DFT results

r2SCAN on HSE06 geometries run on cubic yttrium(III) oxide [Ia-3, No. 206], complex of Si on the Y site and Zr on the Y site (Si_Y–Zr_Y), charge +1, spin 1/2, on the Y site with 6 O at a mean 2.28 Å and the Y site with 6 O at a mean 2.28 Å, about C1 symmetry, nucleus: O with 1 Zr at 2.19 Å and 3 Y at 2.25 to 2.34 Å, 2.19 Å from the atom with the most spin (remark: this charge is never the stable one; in a test radical the isotropic part was over 25% off the all-electron value) finished: ¹⁷O A_iso = -10.5 MHz, A_dip(¹⁷O) (A∥ = A_iso + 2A_dip) = -2.80 MHz
PBEsol on HSE06 geometries run on alpha-Al2O3 [R-3c], Au on Al's site, charge +1, spin 1/2, about C1 symmetry, nucleus: O with 3 Al at 1.84 to 2.00 Å and 1 Au at 2.16 Å, 2.16 Å from the atom with the most spin finished: ¹⁷O A_iso = -61.7 MHz, A_dip(¹⁷O) (A∥ = A_iso + 2A_dip) = -37.0 MHz, spin density integrated over the atom's Voronoi cell = 0.220 electrons
r2SCAN on HSE06 geometries run on monoclinic hafnium dioxide [P2_1/c, No. 14], complex of Zr on the Hf site and an O monovacancy (Zr_Hf–V_O), charge -1, spin 1/2, on the O site with 4 Hf at a mean 2.20 Å, about C1 symmetry, nucleus: O with 2 Hf at 2.00 to 2.08 Å and 1 Zr at 2.12 Å, 2.12 Å from the atom with the most spin (remark: in a test radical the isotropic part was over 25% off the all-electron value) finished: ¹⁷O A_iso = -4.86 MHz, A_dip(¹⁷O) (A∥ = A_iso + 2A_dip) = -3.31 MHz
DFT-HSE06 run on ordered Hf0.5Zr0.5O2 [Pc, No. 7], complex of C on the O site and Ti on the Hf site (C_O–Ti_Hf), polar orthorhombic phase, Hf and Zr in alternate (001) planes, charge +1, spin 1/2, on the O site with 2 Hf and 1 Zr at a mean 2.11 Å, about C1 symmetry, nucleus: O with 2 Hf at 2.12 to 2.24 Å and 2 Zr at 2.15 to 2.24 Å, 4.75 Å from the atom with the most spin (remark: this charge is never the stable one) finished: ¹⁷O A_iso = -7.60 MHz, A_dip(¹⁷O) (A∥ = A_iso + 2A_dip) = -1.36 MHz, ¹⁷O quadrupole coupling constant = -1.46 MHz, EFG asymmetry parameter η = 0.13, spin density integrated over the atom's Voronoi cell = 0.009 electrons, integrated s spin density inside the atomic PAW sphere = 0.001 electrons
DD-PBE0 on HSE06 geometries run on B1 magnesia, complex of Al on the Mg site and Ti on the Mg site (Al_Mg–Ti_Mg), charge 0, spin 3/2, about C2v symmetry, nucleus: O with 6 Mg at 2.09 to 2.11 Å, 3.63 Å from the atom with the most spin, mean of 4 alike finished: ¹⁷O A_iso = -2.48 MHz, A_dip(¹⁷O) (A∥ = A_iso + 2A_dip) = -0.32 MHz, ¹⁷O quadrupole coupling constant = -0.31 MHz, spin density integrated over the atom's Voronoi cell = 0.006 electrons
r2SCAN on HSE06 geometries run on α-quartz SiO2 [P3221], Zr on Si's site next to interstitial Cu, charge 0, spin 1/2, about C1 symmetry, nucleus: O with 1 Si at 1.59 Å and 1 Zr at 1.99 Å, 2.69 Å from the atom with the most spin (remark: this charge is never the stable one; in a test radical the isotropic part was over 25% off the all-electron value) finished: ¹⁷O A_iso = -33.6 MHz, A_dip(¹⁷O) (A∥ = A_iso + 2A_dip) = -13.2 MHz
DD-PBE0 on HSE06 geometries run on monoclinic zirconium oxide, Cr on the Zr site (Cr_Zr), charge -2, spin 2, about C1 symmetry, nucleus: O with 1 Cr at 2.00 Å and 2 Zr at 2.00 to 2.10 Å, 2.0 Å from the atom with the most spin finished: ¹⁷O A_iso = 2.91 MHz, A_dip(¹⁷O) (A∥ = A_iso + 2A_dip) = 0.27 MHz, ¹⁷O quadrupole coupling constant = -0.64 MHz, spin density integrated over the atom's Voronoi cell = 0.028 electrons
r2SCAN on HSE06 geometries run on hafnon (hafnium orthosilicate), complex of F on the O site and an interstitial H atom (F_O–H_i), charge +1, spin 1/2, about C1 symmetry, nucleus: O with 1 Si at 1.64 Å, 1 H at 1.82 Å and 2 Hf at 2.14 to 2.29 Å, 1.82 Å from the atom with the most spin (remark: this charge is never the stable one; in a test radical the isotropic part was over 25% off the all-electron value) finished: ¹⁷O A_iso = -63.4 MHz, A_dip(¹⁷O) (A∥ = A_iso + 2A_dip) = -21.6 MHz
DD-PBE0 on HSE06 geometries run on wurtzite zinc(II) oxide, Mo on the Zn site (Mo_Zn), charge +2, spin 1, about C3v symmetry, nucleus: O with 1 Mo at 1.91 Å and 3 Zn at 2.05 to 2.13 Å, 1.91 Å from the atom with the most spin, mean of 3 alike finished: ¹⁷O A_iso = 0.32 MHz, A_dip(¹⁷O) (A∥ = A_iso + 2A_dip) = -5.43 MHz, ¹⁷O quadrupole coupling constant = 2.62 MHz, spin density integrated over the atom's Voronoi cell = 0.063 electrons
PBEsol on HSE06 geometries run on rutile TiO2 [P42/mnm], Ni on Ti's site, charge +2, spin 1, about Cs symmetry, nucleus: O with 3 Ti at 1.88 to 2.13 Å, 2.74 Å from the atom with the most spin (remark: a lower, rearranged state exists; the ground state is unsure; not a gapped ground state in this method) finished: ¹⁷O A_iso = -4.15 MHz, A_dip(¹⁷O) (A∥ = A_iso + 2A_dip) = 2.94 MHz, ¹⁷O quadrupole coupling constant = -1.54 MHz, spin density integrated over the atom's Voronoi cell = 0.070 electrons
r2SCAN on HSE06 geometries run on rutile stannic oxide, Bi on the Sn site (Bi_Sn), charge 0, spin 1/2, about D2h symmetry, nucleus: O with 2 Sn at 2.04 Å and 1 Bi at 2.16 Å, 2.16 Å from the atom with the most spin, mean of 2 alike (remark: in a test radical the isotropic part was over 25% off the all-electron value) finished: ¹⁷O A_iso = -83.1 MHz, A_dip(¹⁷O) (A∥ = A_iso + 2A_dip) = -14.0 MHz
DFT-HSE06 run on rutile germanium oxide [P4_2/mnm, No. 136], complex of Al on the Ge site and Ga on the Ge site (Al_Ge–Ga_Ge), charge 0, spin 1, about Cs symmetry, nucleus: O with 1 Ge at 1.95 Å, 1 Al at 2.00 Å and 1 Ga at 2.06 Å, with the most spin finished: ¹⁷O A_iso = -27.0 MHz, A_dip(¹⁷O) (A∥ = A_iso + 2A_dip) = -64.2 MHz, ¹⁷O quadrupole coupling constant = -12.5 MHz, EFG asymmetry parameter η = 0.28, spin density integrated over the atom's Voronoi cell = 0.847 electrons, integrated s spin density inside the atomic PAW sphere = 0.013 electrons
r2SCAN on HSE06 geometries run on antiferrodistortive strontium titanium oxide, Tc on the Ti site (Tc_Ti), charge +1, spin 1, about C1 symmetry, nucleus: O with 1 Tc at 1.93 Å, 1 Ti at 2.04 Å and 2 Sr at 2.69 Å, 1.93 Å from the atom with the most spin (remark: some of the distortion may be the host's own; in a test radical the isotropic part was over 25% off the all-electron value) finished: ¹⁷O A_iso = -3.08 MHz, A_dip(¹⁷O) (A∥ = A_iso + 2A_dip) = -5.96 MHz
DD-PBE0 on HSE06 geometries run on ZrSiO4 [I41/amd], La on Zr's site next to N on O's site, charge 0, spin 1, about Cs symmetry, nucleus: O with 1 Si at 1.61 Å, 1 Zr at 2.16 Å and 1 La at 2.34 Å, 2.76 Å from the atom with the most spin (remark: the ground state is unsure) finished: ¹⁷O A_iso = -1.12 MHz, A_dip(¹⁷O) (A∥ = A_iso + 2A_dip) = -1.05 MHz, ¹⁷O quadrupole coupling constant = -3.00 MHz, spin density integrated over the atom's Voronoi cell = 0.013 electrons
DFT-HSE06 run on β-Ga2O3 [C2/m], Be on Ga's site next to Fe on Ga's site, charge -1, spin 5/2, on the Ga site with 4 O at a mean 1.84 Å and the Ga site with 6 O at a mean 2.00 Å, about C1 symmetry, nucleus: O with 3 Ga at 1.86 to 2.08 Å and 1 Fe at 2.07 Å, 2.07 Å from the atom with the most spin finished: ¹⁷O A_iso = -9.83 MHz, A_dip(¹⁷O) (A∥ = A_iso + 2A_dip) = -2.78 MHz, ¹⁷O quadrupole coupling constant = -2.58 MHz, EFG asymmetry parameter η = 0.35, spin density integrated over the atom's Voronoi cell = 0.080 electrons, integrated s spin density inside the atomic PAW sphere = 0.006 electrons
DD-PBE0 on HSE06 geometries run on A-type lanthanum(III) oxide, complex of N on the O site and N on the O site (N_O–N_O), charge +3, spin 1/2, on the O site with 4 La at a mean 2.39 Å and the O site with 4 La at a mean 2.39 Å, about Ci symmetry, nucleus: O with 4 La at 2.38 to 2.46 Å, 2.87 Å from the atom with the most spin, mean of 2 alike finished: ¹⁷O A_iso = -3.19 MHz, A_dip(¹⁷O) (A∥ = A_iso + 2A_dip) = -2.04 MHz, ¹⁷O quadrupole coupling constant = -0.56 MHz, spin density integrated over the atom's Voronoi cell = 0.013 electrons